{"compound": "Ba₂MgSn₆", "space_group": "No. 164", "system": "(112̄0) face, d_slab = 13.9 Å", "method": "DFT-HSE06", "electronic DOS in a window of about ±0.2 eV centered on the Fermi energy [states/eV per atom]": 0.344}
{"compound": "Hf₂ZnC", "space_group": "No. 63", "method": "DFT-PBEsol", "electronic DOS in a window of about ±0.2 eV centered on the Fermi energy [states/eV per atom]": 0.401, "Voigt–Reuss–Hill shear modulus [GPa]": 71.48, "Hill-averaged Young's modulus [GPa]": 184.7, "ν_VRH": 0.292, "polycrystalline P-wave velocity [km s⁻¹]": 4.547, "transverse sound velocity vt of the polycrystalline aggregate [km s⁻¹]": 2.464}
{"compound": "ordered Ba₀.₈Sr₀.₂Au", "space_group": "No. 123", "system": "(110) face, d_slab = 8.3 Å", "method": "DFT-PBEsol", "electronic DOS in a window of about ±0.2 eV centered on the Fermi energy [states/eV per atom]": 0.839}
{"compound": "Ti₂Ga", "space_group": "No. 63", "system": "(001) face, d_slab = 4.5 Å", "method": "DFT (LDA)", "electronic DOS in a window of about ±0.2 eV centered on the Fermi energy [states/eV per atom]": 1.722}
{"compound": "Sc5Co4Sn", "space_group": "P4/mmm", "method": "HSE12s", "electronic DOS in a window of about ±0.2 eV centered on the Fermi energy [states/eV per atom]": 0.364}
{"compound": "Ta₄WRu", "space_group": "No. 123", "system": "(110) face, d_slab = 6.8 Å", "method": "DFT-HSE06", "electronic DOS in a window of about ±0.2 eV centered on the Fermi energy [states/eV per atom]": 0.736}
{"compound": "MgScNi", "space_group": "No. 63", "system": "(001) face, d_slab = 5.7 Å", "method": "DFT-HSE06", "electronic DOS in a window of about ±0.2 eV centered on the Fermi energy [states/eV per atom]": 0.608}
{"compound": "TaNi3", "space_group": "P63/mmc", "system": "(0001) surface, 8.5 Å film", "method": "TASK", "electronic DOS in a window of about ±0.2 eV centered on the Fermi energy [states/eV per atom]": 0.614}